DFT results

## NbSn2S6 (space group P-31m, trigonal), 2D form, 3L
HSE06+D3(BJ) results
remark: doubtful: the cells may differ in a second way, such as a distortion that only some of them made, so their differences needn't come from the stated change
work function: 6.0 eV

## Zr3NbN3(001) surface (space group Cmcm, orthorhombic), film 9.2 angstroms in thickness
WC results
work function: 3.0 eV